Computed values

ScCdIn<sub>2</sub> intermetallic [P4/mmm] by optPBE-vdW → volume 22.8 Å³ per atom
lead tin selenide (PbSn<sub>2</sub>Se<sub>3</sub>) [Immm], (001) biaxial strain, ε = +1.5% by DFT (PBEsol) → energy relative to the unstrained cell 3.815 meV/atom, mean in-plane stress, positive in tension 1.477 GPa